{"formula": "orthorhombic hafnium zirconium iron silicide Hf2ZrFe4Si4", "sg": "Immm, #71", "xc": "r2SCAN", "largest spin moment within a sphere [μB]": 2.19, "mean spin splitting in the top 1 eV of filled states [eV]": 0.074, "mean spin splitting in the bottom 1 eV of empty states [eV]": 0.085, "largest spin polarisation of a current [%]": 29}
{"formula": "tetragonal F1 Mn1 Sb1 Sr1", "sg": "P4/nmm, #129", "xc": "r2SCAN", "largest spin moment within a sphere [μB]": 4.12}